Calculated properties

one H trapped in an O vacancy in amorphous InGaZnO4, q = 0, d(H–Zn) = 1.65, 2.11 Å, d(H–In) = 2.25 Å, nearest H···O = 2.65 Å by r²SCAN (remark: a learned potential made the glass) → Bader charge of H -0.39 e
hydroxylated m-HfO2(-111) with 2.3 terminal and 2.3 bridging OH groups per nm², band of the bend of OH bonded to two Hf (mixed with the skeletal bend at OH bonded to two Hf; symmetric Hf-O stretch of OH bonded to two Hf; the 5th highest in wavenumber of 5 such; 2 modes per cell) at the reacting site after the step O-H* + HfCl4 → O-HfCl3* + HCl, lateral cell size 1.3 nm² by PBEsol (remark: not checked against measurements; the product may have lower forms; less sure, as it couples to atoms that were held) → infrared intensity (per cell, field normal to the surface) 31 km/mol
TS1 for Al–Sb cleavage by H3PO4 in the AlSb cluster model Al(OH)2(H2O)-SbH2 in aqueous solution, 3 further explicit waters, etchant at 1 mol/L, a path on which the metal first binds the new group; at this point: Al-O forms by ωB97M-V/SMD//B3LYP-D4 → Al-Sb Wiberg bond order (bond to the leaving group) 0.93, intrinsic atomic orbital charge on the central Al 1.22 e, intrinsic atomic orbital charge on the leaving Sb -0.02 e, Al-O Wiberg bond order (forming bond) 0.15
adsorbed Ru(CH3C(CH2)C(CH2)CH2) fragment on the Al-terminated (100) facet of RuAl by RPBE//rev-vdW-DF2 (remark: the same calculation in rev-vdW-DF2 missed its lab check) → formation energy (against Ru(s), CH4(g) and H2(g)) 6.74 eV
nickel disilicide, A step (close-packed, with a square microfacet) on the (111) surface, CaF₂ structure, non-reconstructed, from vicinal (223) with monolayer steps separated by 15.4 Å terraces, complete Si–Ni–Si sandwich on top, step-edge termination with the third lowest PBEsol energy midway between the Si-rich and Ni-rich limits, fewest neighbors on Ni (4), 1 fewer Si per edge repeat than bulk and terraces account for by PBEsol (remark: the same calculation in r2SCAN+rVV10 missed its lab check) → step formation energy per period (chemical potentials midway between the pure elements' limits) 1063 meV, step formation energy per length (chemical potentials midway between the pure elements' limits) 278.9 meV/Å, step formation energy per period (Ni-rich, at pure Ni's chemical potential) 725 meV, step formation energy per period (Si-rich, at pure Si's chemical potential) 1401 meV
3C-SiC (space group F-43m) doped with 1.8×10²¹ cm⁻³ Sb occupying 3.7% of the C sites, ordered neutral dopants, r2SCAN lattice parameters of the pristine host, site symmetry -43m by r²SCAN (remark: not checked against measurements) → mean nearest-neighbor distance of Sb 2.283 Å, displacement of Sb from the lattice site 0.00 Å, mean nearest-neighbor distance of the replaced atom in the undoped host 1.887 Å
clean Mo(110), C atom (in C4H10Ga; bonded to 3 H and C; C-C 1.53 Å) of reacted GaEt3 (split into C4H10Ga (on Mo) and C2H5 (on Mo)), adsorbed at a surface density of 0.89 × 10¹⁴ per cm² by r2SCAN ΔSCF on r2SCAN+rVV10 geometries (remark: its lab check passed, but had no case like this; other products may be lower; a charge-transfer final state, so the main line may lie higher) → core-level C 1s binding energy (from the Fermi level, calibrated to one measured line) 284.68 eV
hydroxylated (-111) surface of monoclinic ZrO2, with 4.5 bridging OH groups per nm², reaction O-H* + Mo(NtBu)2(NMe2)2 → O-Mo(NtBu)2(NMe2)* + HNMe2 (Mo(NtBu)2(NMe2)2 = bis(tert-butylimido)bis(dimethylamido)molybdenum), lateral cell area: 1.33 nm² by HSE06-D3(BJ)//r2SCAN+rVV10 (remark: r2SCAN+rVV10 missed its lab check on barriers; a lower path may exist; includes a rearrangement of the surface) → activation barrier (from the adsorbed state) 0.82 eV